First-principles data

Within r2SCAN with HSE06 band edges + a polaron self-interaction correction, La replacing Ga (La_Ga) in indium gallium zinc oxide (R3m) (remark: such peaks were too low in GaN) is found to have an emission peak if radiative (electron capture at charge +1) of 1.28 eV.
Within ωB97M-V//ωB97X-D3(BJ), gaseous PbBr2 (name: lead dibromide) is found to have a Br 4p share of the orbital emptied by vertical ionization of 74 %, a Pb 6s share of the orbital emptied by vertical ionization of 13 %, a Pb 6p share of the orbital emptied by vertical ionization of 11 % and a root-mean-square radius of the orbital emptied by vertical ionization of 2.4 Å.
The reaction O-H* + Hf(MeCp)2Me(OMe) → O-Hf(MeCp)2Me* + MeOH (Hf(MeCp)2Me(OMe) = methoxo(methyl)bis(methylcyclopentadienyl)hafnium) on amorphous TiO2 with 4.1 OH per nm² (1.46 nm² cell, gas at 10 Pa) was studied in transition-state theory on rev-vdW-DF2//r2SCAN+rVV10 (remark: this method missed its lab check on sticking probabilities; one patch of a glass that a learned potential made; with estimated vibrations), where its Arrhenius activation energy of the reaction from the adsorbed state (250 °C) equals 0.33 eV, its log10 of the rate constant of the reaction from the adsorbed state in s⁻¹ (250 °C) equals 11.3, its log10 of the reverse rate constant in s⁻¹ (250 °C) equals 9.9 and its log10 of the reaction probability per collision (250 °C) equals -0.1.
Within optB88-vdW//rev-vdW-DF2, the reaction Mo(NH3)(OH)* → Mo(H2O)(NH2)* on Mo/N-terminated β-Mo2N(001) (remark: this method puts whole depositions too far uphill) is found to have a reaction energy (each species adsorbed separately) of 0.38 eV.
Within HSE06 ΔSCF on r2SCAN geometries, Cl replacing O (Cl_O) in beta-gallium oxide (charge +1, on the O site with 3 Ga at 1.84 to 1.94 Å, atom: O with 4 Ga at 1.89 to 2.06 Å, 2.9 Å from the defect) (remark: such values missed their lab check) is found to have a core-level O 1s binding-energy shift (relative to the same site in the perfect crystal) of 0.57 eV and a core-level O 1s binding-energy shift (relative to the mean over O's sites in the perfect crystal) of 0.67 eV.
Within HISS, an O vacancy near the interface of a HfO2 and SiO2 bilayer on Si(001), HfO2 outermost (0.7 Å into the amorphous SiO2 from interface 1, the upper (001) face of Si against SiO2, total charge 0, reaction: Si-Si + HF → Si-F + H-Si) (remark: one path at one site in one model; an end point may not be fully relaxed; the path dips below its start; the reactants have a lower arrangement; not checked against measurements) is found to have a forward barrier of 1.29 eV and a reaction energy (final less initial state) of -1.84 eV.
Within HSE, an O vacancy defect (Vac_O) in alpha-alumina (R-3c) (charge -1, spin 1/2, about C1 symmetry, nucleus: Al with 3 O at 1.92 to 2.03 Å, 2.68 Å from the atom with the most spin) (remark: this charge is never the stable one) is found to have a quadrupole coupling eQVzz/h of ²⁷Al of 11.5 MHz, a field-gradient asymmetry η of 0.72, a net spin on the atom (in its Voronoi cell) of 0.218 electrons, a net s spin on the atom (in its PAW sphere) of 0.001 electrons, a net p spin on the atom (in its PAW sphere) of 0.064 electrons and a net d spin on the atom (in its PAW sphere) of 0.026 electrons.
Within harmonic transition-state theory on r2SCAN+rVV10//rev-vdW-DF2, bromine transfer from adsorbed SiBr2I to the Si-terminated HfSi(210) surface (b < c < a setting) to form adsorbed SiBrI (remark: the same calculation in rev-vdW-DF2 missed its lab check on barriers) is found to have a log10 of the forward rate constant in s⁻¹ (200 °C) of 11.5, a log10 of the forward rate constant in s⁻¹ (300 °C) of 11.7, a log10 of the forward rate constant in s⁻¹ (400 °C) of 11.8 and a log10 of the backward rate constant in s⁻¹ (300 °C, per site at unit coverages) of 7.7.